| Formula | Space group | Method | Result |
|---|---|---|---|
| IrCo₃ | P-6m2 | WC | theoretical bandgap 0.00 eV |
| NiPt | Pm-3m | MEAM (force field) | volume per atom 12.8 A^3/atom |